Benchmark for CaNiBN (P4/nmm)

Density: calculated: DFT (PBE) 4.32 g/cm³; r2SCAN+rVV10 4.44 g/cm³; DFT (PBEsol) 4.48 g/cm³; DFT (r2SCAN) 4.4 g/cm³ | expt.: 4.309 g/cm³ (tetragonal, from X-ray cell)